Relaxed structures from a DFT study of the aqueous equilibrium [Ce(H2O)8]³⁺ + C4H5NO4²⁻ ⇌ [Ce(C4H5NO4)(H2O)6]⁺ + 2 H2O; ligand, in any protonation state: iminodiacetate

They can include metastable forms and fragments. Learned potentials proposed many of the starting structures.

A dissolved species (4 C, 1 Ce, 17 H, 1 N and 10 O atoms, charge +1, doublet), relaxed in B3LYP-D4 in a continuum of water:
33
pbc="F F F"
Ce 1.026 1.547 0.604
N -1.705 -2.043 -1.286
C -0.344 -2.403 -1.777
C 0.705 -1.383 -1.332
O 0.278 -0.243 -1
O 1.903 -1.746 -1.351
C -1.877 -2.071 0.202
C -2.153 -0.668 0.752
O -1.844 -0.48 1.961
O -2.671 0.169 -0.026
H -1.954 -1.086 -1.595
H -0.098 -3.407 -1.411
H -0.378 -2.424 -2.876
H -2.733 -2.716 0.442
H -0.979 -2.5 0.661
O -0.69 1.884 2.538
O 1.683 2.626 -1.672
O 2.343 3.09 1.458
O 0.955 -0.589 2.097
O -1.183 2.417 -0.478
O 3.175 0.247 -0.03
H -0.008 -0.776 2.173
H 1.306 2.196 -2.456
H -1.239 2.677 2.436
H -1.834 1.696 -0.289
H 3.07 3.695 1.642
H 2.832 -0.542 -0.531
H -2.387 -2.669 -1.732
H -1.557 3.218 -0.081
H 1.337 -1.371 1.67
H 2.64 2.649 -1.832
H 3.678 -0.108 0.719
H -1.298 1.113 2.399

A dissolved species (4 C, 1 Ce, 17 H, 1 N and 10 O atoms, charge +1, doublet), relaxed in B3LYP-D4 in a continuum of water:
33
pbc="F F F"
Ce 0.996 1.584 0.624
N -1.654 -2.044 -1.294
C -0.276 -2.412 -1.73
C 0.755 -1.383 -1.263
O 0.314 -0.236 -0.976
O 1.953 -1.746 -1.22
C -1.879 -2.054 0.187
C -2.174 -0.645 0.711
O -1.905 -0.442 1.927
O -2.665 0.184 -0.093
H -1.888 -1.09 -1.623
H -0.043 -3.41 -1.341
H -0.271 -2.448 -2.83
H -2.744 -2.696 0.404
H -0.999 -2.477 0.684
O -0.818 1.977 2.444
O 1.753 2.452 -1.716
O 2.221 3.23 1.417
O 0.894 -0.533 2.148
O -1.207 2.473 -0.462
O 3.17 0.271 0.12
H -0.071 -0.717 2.201
H 1.683 3.408 -1.864
H -1.372 1.158 2.358
H -1.126 2.59 -1.421
H 2.917 3.878 1.575
H 2.847 -0.526 -0.381
H -2.321 -2.674 -1.757
H -1.835 1.717 -0.343
H 1.285 -1.32 1.739
H 1.305 2.043 -2.474
H 3.626 -0.074 0.903
H -0.471 1.964 3.349

A dissolved species (4 C, 1 Ce, 15 H, 1 N and 9 O atoms, charge +1, doublet), relaxed in B3LYP-D4 in a continuum of water:
30
pbc="F F F"
Ce 0.066 0.741 0.441
N 0.057 -1.642 -0.846
C -0.92 -1.613 -1.942
C -1.191 -0.216 -2.505
O -0.97 0.776 -1.723
O -1.658 -0.113 -3.654
C 1.427 -1.987 -1.247
C 2.337 -0.779 -1.487
O 2.029 0.309 -0.885
O 3.349 -0.925 -2.197
H -0.256 -2.319 -0.152
H -1.89 -1.967 -1.557
H -0.633 -2.285 -2.767
H 1.445 -2.634 -2.139
H 1.901 -2.553 -0.429
O 1.094 -0.994 2.09
O 1.206 3.038 0.028
O -2.05 -0.577 1.184
O 0.051 1.687 2.911
O -1.835 2.532 0.666
H 0.49 -1.39 2.738
H 1.619 -1.733 1.745
H 1.114 3.715 0.718
H 2.155 2.993 -0.167
H -2.701 -0.045 1.669
H -1.915 -1.372 1.724
H 0.264 1.055 3.615
H -0.77 2.119 3.195
H -1.637 3.342 1.162
H -2.18 2.836 -0.189

A dissolved species (4 C, 1 Ce, 17 H, 1 N and 10 O atoms, charge +1, doublet), relaxed in B3LYP-D4 in a continuum of water:
33
pbc="F F F"
Ce -0.387 -0.387 0.359
N 1.106 1.332 -1.096
C 0.32 1.875 -2.21
C -0.779 0.936 -2.711
O -1.221 0.071 -1.881
O -1.222 1.096 -3.866
C 2.36 0.677 -1.489
C 2.243 -0.838 -1.679
O 1.31 -1.432 -1.038
O 3.085 -1.416 -2.394
H 1.325 2.088 -0.451
H -0.201 2.781 -1.862
H 0.958 2.174 -3.058
H 2.791 1.123 -2.4
H 3.095 0.815 -0.68
O -1.35 -0.64 2.825
O -1.382 -2.76 -0.133
O 1.031 -2.113 1.835
O -1.171 2.042 0.932
O -3.03 -0.266 0.393
O 1.477 0.706 1.867
H -0.676 -0.569 3.52
H -2.015 0.029 3.054
H -0.746 -3.489 -0.05
H -2.134 -3.015 0.426
H 0.507 -2.726 2.375
H 1.564 -2.679 1.254
H -2.136 2.039 1.037
H -0.827 2.422 1.755
H -3.479 -0.915 0.956
H -3.389 -0.408 -0.497
H 1.75 -0.004 2.472
H 1.227 1.451 2.435

A dissolved species (4 C, 1 Ce, 19 H, 1 N and 11 O atoms, charge +1, doublet), relaxed in B3LYP-D4 in a continuum of water:
36
pbc="F F F"
Ce 0.649 -0.098 -0.67
N -1.458 -0.523 1.092
C -1.575 -0.071 2.486
C -1.745 1.447 2.666
O -2.583 1.848 3.499
O -0.978 2.217 1.992
C -2.723 -0.417 0.36
C -2.591 -0.909 -1.079
O -1.403 -1.1 -1.517
O -3.625 -1.086 -1.749
H -1.219 -1.516 1.142
H -0.648 -0.348 3.013
H -2.414 -0.572 2.997
H -3.541 -0.973 0.853
H -3.035 0.639 0.317
O -0.852 1.984 -0.667
O 3.238 -0.682 -0.209
O 0.373 0.613 -3.169
O 1.504 -2.029 -2.203
O 1.124 -2.115 0.954
O 2.121 2.009 -1.289
O 1.379 1.104 1.471
H -0.976 2.169 0.302
H -0.37 2.747 -1.022
H 3.715 0.017 0.265
H 3.758 -0.842 -1.013
H 1.169 0.601 -3.723
H -0.263 0.038 -3.623
H 1.766 -2.827 -1.716
H 0.834 -2.33 -2.838
H 0.721 -2.974 0.752
H 2.083 -2.247 0.862
H 2.784 1.861 -1.981
H 2.628 2.289 -0.51
H 1.611 0.511 2.202
H 0.539 1.566 1.753

A dissolved species (4 C, 1 Ce, 13 H, 1 N and 8 O atoms, charge +1, doublet), relaxed in B3LYP-D4 in a continuum of water:
27
pbc="F F F"
Ce 0.463 -0.843 0.464
N -0.706 1.356 -0.562
C -1.511 0.978 -1.732
C -1.012 -0.272 -2.46
O -1.326 -0.44 -3.651
O -0.339 -1.114 -1.764
C 0.322 2.374 -0.821
C 1.711 1.801 -1.111
O 1.965 0.635 -0.637
O 2.533 2.499 -1.728
H -1.333 1.707 0.161
H -1.602 1.806 -2.453
H -2.529 0.732 -1.389
H 0.441 2.989 0.086
H 0.032 3.053 -1.639
O 0.746 -3.379 0.182
O 2.538 -1.453 1.911
O 0.208 0.754 2.464
O -2.028 -1.102 1.052
H 3.017 -0.714 2.319
H -2.261 -1.597 1.853
H 0.909 -3.954 0.946
H -0.631 1.227 2.585
H -2.585 -1.471 0.348
H 2.432 -2.112 2.615
H 0.114 -3.858 -0.378
H 0.433 0.398 3.339

A dissolved species (4 C, 1 Ce, 17 H, 1 N and 10 O atoms, charge +1, doublet), relaxed in B3LYP-D4 in a continuum of water:
33
pbc="F F F"
Ce -0.476 -1.954 -0.283
N 1.069 2.84 0.468
C 0.43 2.64 -0.869
C 1.018 1.402 -1.55
O 0.367 0.925 -2.518
O 2.119 0.979 -1.116
C 0.33 2.403 1.696
C 0.058 0.896 1.753
O -0.403 0.357 0.709
O 0.274 0.312 2.841
H 1.295 3.835 0.59
H -0.656 2.56 -0.757
H 0.664 3.518 -1.485
H 0.933 2.718 2.555
H -0.63 2.939 1.713
O 2.062 -1.518 -0.026
O -1.961 -0.43 -1.866
O 0.091 -2.303 2.217
O -0.862 -4.111 -0.485
O 0.569 -1.76 -2.666
O -2.811 -1.79 0.842
H 2.195 -0.625 -0.429
H -0.597 -2.762 2.723
H -1.101 -5.041 -0.401
H -1.297 0.232 -2.164
H 0.655 -0.775 -2.758
H -3.565 -2.097 0.314
H 1.978 2.342 0.416
H -2.621 0.073 -1.365
H 1.471 -2.111 -2.716
H 0.124 -1.374 2.578
H 2.328 -1.428 0.902
H -3.052 -0.896 1.134

A dissolved species (4 C, 1 Ce, 15 H, 1 N and 9 O atoms, charge +1, doublet), relaxed in B3LYP-D4 in a continuum of water:
30
pbc="F F F"
Ce 0.478 -0.235 -1.667
N -1.417 0.901 2.152
C -2.434 -0.148 1.83
C -2.142 -0.844 0.497
O -1.71 -0.105 -0.439
O -2.359 -2.072 0.414
C -0.141 0.417 2.769
C 0.928 0.135 1.709
O 0.855 0.814 0.644
O 1.797 -0.725 1.972
H -1.849 1.592 2.778
H -2.472 -0.861 2.66
H -3.407 0.358 1.744
H -0.353 -0.47 3.376
H 0.234 1.217 3.424
O -0.378 -2.676 -1.394
O -0.34 2.223 -1.947
O 2.684 1.051 -2.216
O 2.466 -1.544 -0.574
O 0.236 -0.401 -3.84
H -1.172 1.409 1.281
H -1.148 -2.623 -0.773
H 0.258 -3.276 -0.975
H 0.13 2.756 -2.608
H -0.293 2.74 -1.126
H 3.047 1.557 -1.472
H 2.611 1.69 -2.943
H 3.339 -1.23 -0.857
H 2.395 -1.295 0.383
H 0.155 -0.357 -4.799

A dissolved species (4 C, 1 Ce, 15 H, 1 N and 9 O atoms, charge +1, doublet), relaxed in B3LYP-D4 in a continuum of water:
30
pbc="F F F"
Ce 0.52 -0.496 0.377
N -1.128 1.314 -0.797
C -1.898 0.65 -1.856
C -2.152 -0.838 -1.604
O -1.309 -1.449 -0.859
O -3.115 -1.387 -2.171
C -1.939 1.977 0.232
C -2.182 1.131 1.485
O -3.159 1.398 2.207
O -1.318 0.222 1.747
H -0.519 2.009 -1.227
H -1.318 0.696 -2.792
H -2.86 1.155 -2.046
H -1.399 2.871 0.583
H -2.908 2.319 -0.166
O 3.182 -0.491 0.424
O 1.214 -1.227 2.777
O 1.127 -3.014 0.129
O 1.382 1.88 0.939
O 1.455 -0.185 -2.041
H 2.245 1.922 1.381
H 3.612 -1.068 -0.227
H 0.83 -0.406 -2.75
H 0.814 -3.432 -0.689
H 1.659 -2.085 2.869
H 0.479 -1.253 3.411
H 2.268 -0.67 -2.254
H 3.549 -0.763 1.28
H 2.069 -3.242 0.189
H 0.799 2.463 1.45

A dissolved species (4 C, 1 Ce, 19 H, 1 N and 11 O atoms, charge +1, doublet), relaxed in B3LYP-D4 in a continuum of water:
36
pbc="F F F"
Ce -0.943 1.375 0.568
N 2.215 -2.015 -0.598
C 1.936 -3.457 -0.356
C 0.464 -3.71 0.001
O 0.067 -4.888 -0.084
O -0.222 -2.714 0.387
C 1.751 -1.466 -1.904
C 1.244 -0.034 -1.733
O 1.129 0.39 -0.546
O 0.938 0.592 -2.771
H 1.759 -1.443 0.136
H 2.558 -3.779 0.491
H 2.23 -4.028 -1.245
H 2.568 -1.518 -2.633
H 0.915 -2.078 -2.27
O -0.817 2.424 -1.821
O -1.486 4.012 0.912
O -1.699 -0.735 -0.758
O -3.448 1.637 -0.114
O -0.108 -0.568 2.052
O -1.888 1.966 2.579
O 1.17 2.511 1.569
H 3.224 -1.844 -0.496
H -0.135 1.865 -2.282
H -0.487 3.334 -1.863
H -0.69 4.556 1.012
H -1.682 3.663 1.813
H -2.638 -0.958 -0.671
H -1.203 -1.527 -0.439
H -3.891 2.398 0.294
H -3.618 1.726 -1.065
H -0.656 -0.755 2.828
H -0.082 -1.407 1.529
H -1.528 1.695 3.435
H 1.088 2.826 2.484
H 1.965 1.956 1.559

A dissolved species (4 C, 1 Ce, 17 H, 1 N and 10 O atoms, charge +1, doublet), relaxed in B3LYP-D4 in a continuum of water:
33
pbc="F F F"
Ce 0.091 -0.967 -0.673
N -0.374 1.513 2.282
C 1.089 1.829 2.296
C 1.912 1.011 1.299
O 2.851 1.578 0.699
O 1.615 -0.219 1.177
C -1.25 2.408 1.47
C -1.194 2.1 -0.026
O -0.166 1.492 -0.459
O -2.163 2.451 -0.73
H -0.597 0.503 1.956
H 1.219 2.903 2.124
H 1.465 1.588 3.301
H -0.957 3.454 1.642
H -2.278 2.273 1.828
O 1.748 -2.934 -0.33
O -1.362 -3.134 -0.825
O 2.345 0.069 -1.671
O -2.001 -0.158 -2.08
O 0.359 -1.928 -3.13
O -1.298 -0.755 1.184
H -0.713 1.565 3.249
H 1.36 -3.799 -0.121
H 2.426 -2.785 0.348
H -2.258 -3.045 -0.463
H -1.481 -3.496 -1.717
H 2.214 0.659 -2.429
H 2.706 0.641 -0.956
H -2.809 -0.678 -1.956
H -2.23 0.752 -1.794
H 1.271 -1.931 -3.464
H -0.15 -1.438 -3.795
H -1.391 -1.525 1.763

A dissolved species (4 C, 1 Ce, 21 H, 1 N and 12 O atoms, charge +1, doublet), relaxed in B3LYP-D4 in a continuum of water:
39
pbc="F F F"
Ce -0.096 0.697 1.548
N 0.846 -1.57 -2.471
C -0.109 -2.449 -3.201
C -1.561 -2.238 -2.747
O -1.75 -1.646 -1.642
O -2.444 -2.702 -3.493
C 0.86 -0.138 -2.886
C 1.134 0.771 -1.688
O 1.229 0.211 -0.557
O 1.189 2.001 -1.907
H 0.632 -1.585 -1.458
H 0.172 -3.491 -2.99
H -0.003 -2.267 -4.277
H -0.126 0.124 -3.291
H 1.611 0.003 -3.674
O -0.87 -1.713 0.923
O 0.022 3.015 0.353
O 2.436 1.614 1.698
O 1.669 -1.045 2.428
O -1.816 0.853 -0.531
O -1.024 -0.57 3.902
O -2.542 1.451 2.122
O 0.064 1.817 3.58
H 2.554 -0.69 2.245
H 0.937 2.075 3.907
H -0.368 -1.245 4.133
H -2.65 2.241 2.673
H 0.581 3.642 0.836
H 2.518 2.504 2.073
H -1.577 -2.077 1.476
H -1.635 1.578 -1.148
H 1.794 -1.959 -2.555
H -0.604 0.294 4.158
H 1.636 -1.905 1.981
H -2.958 1.662 1.269
H 2.717 1.702 0.773
H -1.803 0.031 -1.072
H 0.519 2.802 -0.479
H -1.184 -1.798 -0.01

A dissolved species (4 C, 1 Ce, 15 H, 1 N and 9 O atoms, charge +1, doublet), relaxed in B3LYP-D4 in a continuum of water:
30
pbc="F F F"
Ce -0.699 -0.511 0.041
N 1.293 1.132 -0.603
C 1.196 2.413 0.096
C -0.26 2.798 0.372
O -1.124 1.851 0.322
O -0.526 3.978 0.66
C 2.603 0.485 -0.547
C 2.511 -1.014 -0.852
O 1.357 -1.556 -0.733
O 3.551 -1.627 -1.158
H 1.045 1.279 -1.585
H 1.685 2.319 1.079
H 1.697 3.238 -0.438
H 2.998 0.57 0.479
H 3.345 0.95 -1.217
O -0.965 -3.018 0.685
O -3.18 -0.823 -0.708
O 0.778 -0.366 2.161
O -0.757 -0.281 -2.544
O -2.215 -0.509 2.185
H -0.417 -3.652 0.196
H -1.855 -3.403 0.7
H -3.356 -1.072 -1.63
H -3.78 -0.082 -0.526
H 0.436 -0.826 2.944
H 1.709 -0.628 2.091
H -1.573 -0.462 -3.036
H -0.052 -0.74 -3.027
H -3.119 -0.82 2.018
H -2.321 0.375 2.572

A dissolved species (4 C, 1 Ce, 17 H, 1 N and 10 O atoms, charge +1, doublet), relaxed in B3LYP-D4 in a continuum of water:
33
pbc="F F F"
Ce -1.701 -0.576 -0.54
N 2.917 0.501 0.477
C 2.256 0.024 1.733
C 1.636 -1.364 1.532
O 1.94 -1.992 0.484
O 0.864 -1.757 2.443
C 2.428 1.8 -0.066
C 0.999 1.683 -0.594
O 0.553 0.514 -0.766
O 0.387 2.748 -0.837
H 2.768 -0.252 -0.222
H 3.006 -0.021 2.534
H 1.476 0.735 2.028
H 2.495 2.56 0.722
H 3.092 2.09 -0.893
O -2.07 1.818 -1.517
O -1.575 1.011 1.52
O -1.723 -0.97 -3.131
O -3.883 -0.803 -0.607
O -0.187 -2.616 -1.087
O -1.662 -2.113 1.531
H 3.933 0.564 0.617
H -2.778 2.326 -1.092
H -1.223 2.293 -1.301
H -1.345 1.924 1.283
H -2.386 1.082 2.048
H -0.854 -0.966 -3.562
H -2.255 -0.329 -3.629
H -4.837 -0.832 -0.74
H 0.128 -2.66 -2.003
H 0.626 -2.508 -0.53
H -0.755 -2.067 1.929
H -2.272 -1.847 2.236

A dissolved species (4 C, 1 Ce, 13 H, 1 N and 8 O atoms, charge +1, doublet), relaxed in B3LYP-D4 in a continuum of water:
27
pbc="F F F"
Ce -0.394 -0.612 -0.492
N 0.561 1.288 1.116
C 0.384 2.576 0.434
C -0.944 2.651 -0.324
O -1.467 1.53 -0.671
O -1.422 3.764 -0.599
C 1.948 0.986 1.475
C 2.701 0.298 0.331
O 1.98 -0.273 -0.566
O 3.943 0.29 0.345
H -0.016 1.279 1.959
H 0.47 3.433 1.122
H 1.176 2.689 -0.325
H 1.948 0.277 2.318
H 2.511 1.878 1.798
O -0.077 -0.884 -3.015
O -2.774 -1.363 -1.23
O -1.187 -1.222 1.869
O 0.225 -3.11 -0.196
H -0.674 -1.495 -3.476
H 0.815 -1.11 -3.325
H -3.099 -2.229 -0.937
H -3.498 -0.742 -1.049
H -1.657 -2.064 1.981
H -1.716 -0.565 2.349
H 0.747 -3.527 -0.9
H -0.484 -3.741 0.007

A dissolved species (4 C, 1 Ce, 17 H, 1 N and 10 O atoms, charge +1, doublet), relaxed in B3LYP-D4 in a continuum of water:
33
pbc="F F F"
Ce -0.38 -0.402 0.397
N 1.107 1.324 -1.074
C 0.308 1.867 -2.179
C -0.796 0.927 -2.671
O -1.226 0.057 -1.84
O -1.252 1.091 -3.82
C 2.358 0.673 -1.483
C 2.249 -0.844 -1.655
O 1.333 -1.438 -0.991
O 3.083 -1.423 -2.379
H 1.333 2.085 -0.436
H -0.212 2.771 -1.824
H 0.936 2.167 -3.033
H 2.768 1.113 -2.406
H 3.107 0.825 -0.69
O -1.343 -0.618 2.864
O -1.332 -2.755 -0.27
O 0.935 -2.195 1.848
O -1.167 2.034 0.952
O -3.029 -0.329 0.439
O 1.498 0.713 1.855
H -0.677 -0.58 3.568
H -1.986 0.072 3.09
H -0.677 -3.47 -0.221
H -2.077 -3.058 0.273
H 0.371 -2.859 2.274
H 1.516 -2.701 1.257
H -2.132 2.071 1.039
H -0.822 2.4 1.781
H -3.472 -0.971 1.017
H -3.396 -0.487 -0.445
H 1.646 0.279 2.709
H 1.429 1.66 2.054

A dissolved species (4 C, 1 Ce, 17 H, 1 N and 10 O atoms, charge +1, doublet), relaxed in B3LYP-D4 in a continuum of water:
33
pbc="F F F"
Ce -0.38 -0.393 0.366
N 1.107 1.329 -1.094
C 0.321 1.864 -2.211
C -0.775 0.919 -2.709
O -1.208 0.048 -1.88
O -1.223 1.078 -3.862
C 2.366 0.681 -1.481
C 2.26 -0.836 -1.665
O 1.332 -1.433 -1.02
O 3.105 -1.411 -2.379
H 1.32 2.09 -0.451
H -0.205 2.769 -1.868
H 0.958 2.16 -3.06
H 2.795 1.127 -2.393
H 3.099 0.828 -0.672
O -1.339 -0.635 2.834
O -1.382 -2.758 -0.146
O 1.014 -2.143 1.82
O -1.173 2.038 0.904
O -3.023 -0.265 0.403
O 1.481 0.707 1.873
H -0.662 -0.567 3.525
H -1.997 0.04 3.062
H -0.817 -3.504 0.111
H -2.243 -2.937 0.264
H 0.495 -2.756 2.364
H 1.544 -2.707 1.235
H -2.128 2.031 1.078
H -0.777 2.477 1.672
H -3.479 -0.923 0.951
H -3.386 -0.383 -0.49
H 1.774 0.011 2.484
H 1.225 1.454 2.436

A dissolved species with 12 outer waters (4 C, 1 Ce, 41 H, 1 N and 22 O atoms, charge +1, doublet), relaxed in B3LYP-D4 in a continuum of water:
69
pbc="F F F"
Ce -0.552 -0.326 -0.013
N 0.338 1.372 -1.95
C -0.681 1.555 -2.986
C -1.576 0.338 -3.191
O -1.703 -0.452 -2.187
O -2.177 0.197 -4.27
C 1.654 0.965 -2.447
C 1.911 -0.533 -2.353
O 1.241 -1.186 -1.481
O 2.792 -1.048 -3.072
H 0.439 2.245 -1.442
H -1.357 2.367 -2.674
H -0.243 1.852 -3.953
H 1.829 1.3 -3.482
H 2.43 1.433 -1.821
O -0.976 -0.292 2.657
O -1.279 -2.816 -0.245
O 1.032 -1.912 1.503
O -1.557 2.103 0.293
O -3.163 -0.685 0.575
O 1.294 1.297 0.961
H -0.132 -0.246 3.132
H -1.545 0.411 3.06
H -0.674 -3.564 -0.47
H -1.654 -3.035 0.632
H 0.508 -2.443 2.122
H 1.512 -2.557 0.922
H -2.504 2.089 0.553
H -1.099 2.461 1.088
H -3.137 -1.41 1.236
H -3.612 -1.063 -0.222
H 2.043 0.805 1.371
H 0.857 1.791 1.689
O -0.245 2.901 2.606
H -0.125 3.854 2.726
H -1.015 2.639 3.161
O 3.198 -0.387 2.02
H 3.461 -0.238 2.941
H 2.434 -1.014 2.052
O -4.061 1.69 1.418
H -3.922 0.753 1.121
H -4.974 1.925 1.2
O 2.463 -3.284 -0.336
H 3.369 -2.977 -0.093
H 2.093 -2.565 -0.908
O -0.526 4.613 -0.786
H -1.025 3.814 -0.526
H 0.403 4.387 -0.559
O -2.334 -2.65 2.365
H -2.76 -3.055 3.134
H -1.797 -1.895 2.701
O 3.989 0.26 -5.158
H 4.73 0.763 -4.788
H 3.562 -0.168 -4.375
O 4.804 -2.036 0.438
H 4.347 -1.419 1.056
H 5.432 -2.527 0.99
O -2.498 1.745 3.635
H -2.938 1.699 4.497
H -3.21 1.806 2.952
O -4.126 -1.566 -1.814
H -3.233 -1.26 -2.119
H -4.109 -2.531 -1.905
O 0.359 -4.935 -0.881
H 1.231 -4.549 -0.642
H 0.23 -5.674 -0.268
O 2.099 3.747 -0.164
H 1.919 2.863 0.23
H 2.517 4.256 0.546

A dissolved species with 12 outer waters (4 C, 1 Ce, 41 H, 1 N and 22 O atoms, charge +1, doublet), relaxed in B3LYP-D4 in a continuum of water:
69
pbc="F F F"
Ce 0.045 0.27 0.241
N 1.17 2.128 -1.523
C 0.409 2.222 -2.774
C -0.473 1.011 -3.053
O -0.968 0.428 -2.024
O -0.731 0.695 -4.23
C 2.589 1.818 -1.701
C 2.911 0.33 -1.637
O 2.042 -0.437 -1.1
O 4.021 -0.051 -2.069
H 1.1 3.015 -1.031
H -0.29 3.072 -2.705
H 1.062 2.408 -3.641
H 2.995 2.228 -2.641
H 3.158 2.278 -0.878
O -0.836 0.486 2.753
O -0.377 -2.16 -0.481
O 1.37 -1.351 1.905
O -1.116 2.607 0.492
O -2.593 -0.434 0.434
O 1.847 1.683 1.42
H -0.094 0.616 3.378
H -1.485 1.209 2.906
H 0.089 -3.013 -0.342
H -1.089 -2.3 -1.139
H 0.819 -2.112 2.207
H 2.12 -1.772 1.43
H -1.763 2.707 -0.249
H -1.669 2.647 1.307
H -2.563 -1.079 1.188
H -2.838 -0.957 -0.351
H 1.909 1.449 2.37
H 1.659 2.65 1.378
O 1.69 0.452 3.891
H 1.754 -0.361 3.334
H 2.217 0.296 4.688
O -2.241 -1.882 2.701
H -1.566 -2.587 2.594
H -1.711 -1.081 2.918
O 5.524 -2.092 -1.035
H 4.989 -1.385 -1.476
H 5.781 -2.697 -1.748
O -2.526 -1.728 -2.178
H -2.633 -1.95 -3.125
H -1.988 -0.893 -2.222
O -0.076 -3.638 2.512
H 0.294 -4.103 1.725
H 0.198 -4.155 3.284
O -4.454 1.486 0.819
H -5.355 1.144 0.917
H -3.866 0.694 0.704
O 1.077 -4.41 0.163
H 1.164 -5.208 -0.38
H 1.932 -3.91 0.09
O 1.005 4.26 0.961
H 0.127 3.841 0.799
H 0.865 4.894 1.68
O 3.057 -2.617 0.111
H 4.007 -2.632 -0.143
H 2.683 -1.89 -0.453
O -3.062 2.465 -1.443
H -2.636 1.637 -1.729
H -3.725 2.182 -0.778
O -2.276 -1.476 -4.981
H -1.673 -2.082 -5.437
H -1.711 -0.712 -4.706
O -2.748 2.452 2.698
H -3.01 3.21 3.24
H -3.537 2.185 2.166
